Computed values

Task: estimate the HSE06 hybrid DFT result for the neutral point defect Vac_Hf (next to 6 C) in Ta₂Hf₂C₃N [#47] (32-atom cell, from the pure elements) (remark: doubtful: it includes the strain energy of another functional's geometry).
Answer: E_form 6.17 eV

Task: estimate the GGA-PBEsol result for the neutral point defect Ge_Tl in MnTl₂GeCl₆ [#148] (30-atom cell, from the pure elements) (remark: not the ground state).
Answer: E_form 2.71 eV

Task: estimate the GGA-PBEsol result for a neutral Se vacancy (next to 3 Cr) in Cr3GaTiSe8 [R3m] (26-atom cell, from the pure elements).
Answer: E_form 2.43 eV

Task: estimate the SevenNet-l3i5 (machine-learned potential) result for the neutral point defect Rhᵢ in RhCs₃F₆ [#148] (30-atom cell, from the pure elements).
Answer: E_form 3.65 eV

Task: estimate the PET-OMat-S (machine-learned potential) result for the neutral point defect Vac_Rb (next to 4 S and 2 Se) in TaRb₃S₂Se₂ [#42] (32-atom cell, from the pure elements).
Answer: E_form 2.44 eV

Task: estimate the rev-vdW-DF2 result for the neutral point defect Sbᵢ in Sb₂SeTe₂ [#2] (30-atom cell, from the pure elements).
Answer: E_form 1.69 eV

Q: What does r2SCAN meta-GGA give for the neutral point defect Nᵢ in Al₆GaAg₂ [#12] (27-atom cell, from the pure elements)?
A: The E_form is -0.57 eV.

Q: What does SevenNet-l3i5 (machine-learned potential) give for a neutral W vacancy (site 1 of 2) in TaW3S8 [Imm2] (24-atom cell, from the pure elements) (remark: doubtful: it includes the strain energy of another functional's geometry)?
A: The E_form is 4.63 eV.

Task: estimate the GGA-PBEsol result for the neutral point defect Ga_Fe (site 4 of 4) in GaFe₈Hf₃ [#8] (36-atom cell, from the pure elements).
Answer: E_form -0.14 eV

Q: What does HSE06 hybrid DFT give for a neutral Te interstitial in Cd2STe [P3m1] (36-atom cell, from the pure elements)?
A: The E_form is 1.51 eV.

Task: estimate the HSE06 hybrid DFT result for the neutral point defect Vac_As (site 1 of 4) in AlIn₅As₄Sb₂ [#1] (24-atom cell, from the pure elements) (remark: doubtful: it includes the strain energy of another functional's geometry).
Answer: E_form 2.59 eV

Q: What does r2SCAN meta-GGA give for the neutral point defect Vac_Pd (site 3 of 4) in Tl₉Pd₁₃ [#164] (44-atom cell, Tl-rich)?
A: The E_form is 0.52 eV.